First-principles data

When a vacuum-separated ZrO2 (-101) slab containing 8 cation layers and constructed from the monoclinic structure (space group P21/c) (1 O replaced by NH on each surface per 35 Å² cell) is calculated with r2SCAN on r2SCAN+rVV10 geometries (remark: not checked against measurements), the surface energy σ (mean of both faces, relative to the crystal and free NH3 and H2O at 0 K) is 1.94 J m⁻², the ΔE vs. bulk m-phase (P21/c) and free NH3 and H2O at 0 K is 536.4 meV per cation and the formation energy per NH replacing one O of the pristine slab, using NH3 and producing H2O (negative if favorable) is 1.055 eV. We ran LDA on r2SCAN+rVV10 geometries on an unsupported (110) nanosheet comprising 8 cationic layers of orthorhombic Pca21-Hf0.5Zr0.5O2 (polar axis c, Hf and Zr in alternate planes, with 1 × (3 O replaced by 2 N) on each face per 37 Å² cell) (remark: not checked against measurements) and found that its surface energy σ (mean of both faces, relative to the crystal and free NH3 and H2O at 0 K) is 3.76 J m⁻², its ΔE vs. bulk m-phase (P21/c) and free NH3 and H2O at 0 K is 1122.9 meV per cation, its energy of the parent bulk crystal relative to the bulk monoclinic (P21/c) phase is 43.9 meV per cation, its energy to replace 3 O of the bare film with 2 N, using NH3 and producing H2O (negative if favored) is 4.533 eV and its size of the vacuum-level shift from one face to the other is 0.29 eV. We ran HSE06 on r2SCAN+rVV10 geometries on an unsupported (001) nanosheet comprising 3 cationic layers of orthorhombic Pca21-HfO2 (polar axis [001], positive face: F⁻ added, negative face: O → F, 1 each per 26 Å²) (remark: not checked against measurements) and found that its surface energy σ (mean of both faces, relative to the crystal and free HF and H2O at 0 K) is 1.06 J m⁻², its ΔE vs. bulk m-phase (P21/c) and free HF and H2O at 0 K is 649.9 meV per cation, its energy of the parent bulk crystal relative to the bulk monoclinic (P21/c) phase is 72.4 meV per cation, its ΔE_rxn per surface charge pair for bare slab + HF → modified slab + H2O is -3.958 eV, its vacuum level (VL) offset of the +P face with respect to the −P face is -1.41 eV and its shift in bulk-based ionization potential from the bare-slab value (averaged over both surfaces) is -0.08 eV.